{"compound": "freestanding (111)-oriented ZrO2 thin film 5 cation layers thick, cut from the ferroelectric orthorhombic Pca2_1 phase", "system": "polar axis c, with 2 H2O taken up on each face per 46 Å² cell", "method": "one-shot HSE06 on r²SCAN+rVV10 orbitals and geometries", "remark": "not checked against measurements; it may have no barrier to the lower form; sensitive to the arrangement of H; only metastable", "ionisation potential shift relative to the clean slab (measured from the bulk valence band maximum, averaged over the two faces) [eV]": -0.40}
{"compound": "oxygen vacancy near the a-La2O3/a-HfO2 interface", "system": "1.2 Å into the amorphous HfO2 from interface 2, at a site bonded to 3 Hf + 1 La, Fermi level at the VBM of amorphous La2O3, against O2 molecules", "method": "hybrid DFT (HSE06)", "remark": "one site in one model; a lower structure may be missing; not checked against measurements", "E_f (q = +2) [eV]": -1.71}
{"compound": "In-Ga-Zn oxide (amorphous, 4:1:1 metal atomic ratio)", "system": "In atom (bonded to 5 O at 2.06 to 2.47 Å), defect-free, quenched sample 6", "method": "LAK on r²SCAN geometries", "remark": "such values missed their lab check, which had only other elements; a learned potential made the glass", "¹¹⁵In quadrupolar coupling constant C_Q [MHz]": -185}
{"compound": "hydroxylated SnO2(110) surface of rutile carrying 4.7 terminal plus 4.7 bridging OH per nm²", "system": "adsorbed product of the step O-H* + O-Sn(NMe2)3* → (O)2Sn(NMe2)2* + HNMe2 (earlier: Sn(NMe2)4 binds at O-H and loses NMe2 as HNMe2), coverage 0.78 per nm²", "method": "r²SCAN on r²SCAN+rVV10 geometries", "remark": "the product may have lower forms", "change in vacuum level on adsorption (after minus before) [eV]": -0.83}
{"compound": "As vacancy near the Al2O3/In0.5Ga0.5As(001) interface with As termination", "system": "6.8 Å into the In0.5Ga0.5As from interface 1, the upper As-terminated (001) face of In0.5Ga0.5As against Al2O3, at a site bonded to 2 Ga + 2 In", "method": "hybrid DFT (HSE06)", "remark": "one site in one model; a metastable level; this method missed its lab check", "E(+3/+2) − E_V, with E_V of In0.5Ga0.5As [eV]": 0.07, "distance below the In0.5Ga0.5As CBM of the Fermi level at which charge states +3 and +2 have equal formation energy [eV]": 0.45, "(+3/+2) charge transition level above the VBM of amorphous Al2O3 [eV]": 4.13, "E_c − E(+3/+2), amorphous Al2O3 [eV]": 1.31}
{"compound": "pre-reaction complex for the gas-phase abstraction reaction Nb(CH3O)5 + CH3 → Nb(CH3O)4(HCHO) + CH4", "system": "doublet", "method": "r²SCAN-D4//ωB97X-D3(BJ)", "remark": "not checked against measurements", "enthalpy minus the summed enthalpies of the isolated reactants, all at 298 K [kJ/mol]": -6.8}
{"compound": "initially bare monoclinic HfO2(-111), then modified (added HF: 0.8 per nm²)", "system": "recoil ejection of Hf from the surface, kick along the outward normal to the Hf atom, which has 6 Hf-O and 1 Hf-F bonds to the surface and lies 1.71 Å below the highest atom, 1.31 nm² cell at 0 K, one trajectory after a recoil of 25.3 eV, the departing fragment being the kicked atoms with any ligands that hung on them, less any that have broken away", "method": "r²SCAN molecular dynamics", "sum of the atomic-sphere magnetic moments of the departing fragment at 113.43 fs [μ_B]": 0.00, "sum of the atomic-sphere magnetic moments of the departing fragment at 146.25 fs [μ_B]": 0.00, "sum of the atomic-sphere magnetic moments of the departing fragment at 177.22 fs [μ_B]": 0.00, "sum of the atomic-sphere magnetic moments of the departing fragment at 206.95 fs [μ_B]": 0.00, "sum of the atomic-sphere magnetic moments of the departing fragment at 241.94 fs [μ_B]": 0.00}
{"compound": "beta-Si3N4", "system": "B replacing Si neighboring antisite Si on the N sublattice, on the N site with 3 Si neighbours at a mean 1.73 Å, net spin 0 μB at charge +2 and 1 μB at charge +1", "method": "hybrid DFT (HSE06)", "remark": "such values missed their lab check", "relaxation energy in charge state +2, from the equilibrium geometry of charge state +1 [eV]": 1.26, "S (q = +2, from the q = +1 geometry)": 28, "1D effective phonon energy ħΩ, charge +2, +2/+1 CCD [meV]": 41, "relaxation energy in charge state +1, from the equilibrium geometry of charge state +2 [eV]": 1.60, "S (q = +1, from the q = +2 geometry)": 35, "1D effective phonon energy ħΩ, charge +1, +2/+1 CCD [meV]": 42}
{"compound": "PtAl2", "space_group": "Fm-3m", "system": "fluorite-type structure, under a constant hydrostatic tension of 2 GPa, in tension along [100], other stresses relaxed, stress and strain counted from the hydrostatic state", "method": "DFT (r2SCAN)", "remark": "past the first instability in r2SCAN", "lowest normal-mode frequency of a small supercell at tensile strain ε = 10% (centre-of-mass translations omitted, negative for an unstable mode) [THz]": 1.05, "lowest normal-mode frequency of a small supercell at tensile strain ε = 12.5% (centre-of-mass translations omitted, negative for an unstable mode) [THz]": -0.61, "lowest normal-mode frequency of a small supercell at tensile strain ε = 20% (centre-of-mass translations omitted, negative for an unstable mode) [THz]": -1.80, "lowest normal-mode frequency of a small supercell at tensile strain ε = 30% (centre-of-mass translations omitted, negative for an unstable mode) [THz]": -2.06, "lowest normal-mode frequency of a small supercell at tensile strain ε = 45% (centre-of-mass translations omitted, negative for an unstable mode) [THz]": -5.02}
{"compound": "the aqueous oxidation of the Si-H bond of Si(CH3)3-H (a cluster model of hydrogen-rich SiC or SiCO) by peracetic acid", "system": "3 further explicit waters, etchant at 1 mol/L, one-step oxidation", "method": "ωB97M-V/SMD//B3LYP-D4", "remark": "this method missed its lab check; probably too high, as this functional overestimates saddles with a long O-O bond", "Gibbs energy of activation Δ‡G from separate reactants (T = 25 °C, making Si–O and H–O, breaking Si–H and O–O, transferring 2 H) [kJ/mol]": 128.0}
{"compound": "antipolar Hf0.5Zr0.5O2 (orthorhombic, Pbca, No. 61) with cation-site occupancies of 6.25% La and 3.12% Ce and a compensating O-site vacancy fraction of 1.56%", "system": "stress-free, one quasi-random Zr15Hf14La2CeO63 cell", "method": "r²SCAN+rVV10", "average AIM (Bader) charge of La [e]": 2.14, "average AIM (Bader) charge of Hf [e]": 2.72, "average AIM (Bader) charge of Zr [e]": 2.69, "average AIM (Bader) charge of Ce [e]": 2.41, "average AIM (Bader) charge of O [e]": -1.35}
{"compound": "C6H6 on Si-terminated tetragonal WSi2(112) with 14.5 preadsorbed Si atoms/nm²", "system": "1.24 nm² cell", "method": "rev-vdW-DF2", "remark": "this method missed its lab check on clean surfaces; the layer rearranges into a lower form than its reference; an adsorbed state may be short-lived; the search may have missed a lower arrangement of the layer", "E_ads (negative if bound) [eV]": -0.93, "weakening of adsorption relative to the clean surface (positive if weaker) [eV]": 0.07}
{"compound": "strontium-doped Hf0.5Zr0.5O2, monoclinic P21/c polymorph, 3.12% cation-site substitution, 1.56% of O sites vacant as compensation", "system": "clamped to the polar phase's (111) plane at +1% biaxial strain, in its own lowest orientation, one quasi-random Zr16Hf15SrO63 cell", "method": "HSE06 on r²SCAN+rVV10 geometries", "remark": "not checked against measurements", "energy of the highest filled state with respect to the polar Pca2_1 film's, with the anions as the alignment reference [eV]": -0.07, "conduction-band-minimum shift from the polar Pca21 film's value, anion-aligned [eV]": -0.07}
{"compound": "SiGe (F-43m) with Cd on 3.12% of the Si sites (7.3×10²⁰ cm⁻³)", "system": "ordered alloy, periodic array of neutral dopants, at the undoped r2SCAN lattice, no spin-orbit coupling", "method": "HSE06 on r²SCAN geometries", "remark": "not checked against measurements", "computed E_g (undoped host) [eV]": 1.091}
{"compound": "substitutional Nb at a site 2.4 Å below the Al(111) surface", "method": "r²SCAN+rVV10 on rescaled rev-vdW-DF2 geometries", "remark": "the same calculation in rev-vdW-DF2 missed its lab check on pure metals", "substitution energy of Nb for Al relative to bulk Nb and bulk Al [eV]": -0.90, "seg. energy (ref. like site at depth 4.7 Å, negative favors this site) [eV]": 0.37}
{"compound": "Mg-Ti co-doped wurtzite AlN with 16.7% Mg and 16.7% Ti on the cation sites", "system": "(0001) film at +2% biaxial strain, one quasi-random Al32Mg8Ti8N48 cell, uniform polarization reversal through the layered hexagonal structure", "method": "DFT-PBEsol", "remark": "not checked against measurements", "barrier height for polarization switching [meV per formula unit]": 96.4, "energy difference between the reversed and initial states at fixed dopant positions [meV per formula unit]": -2.0, "switched charge density along c divided by two (P_s) [μC/cm2]": 110.6}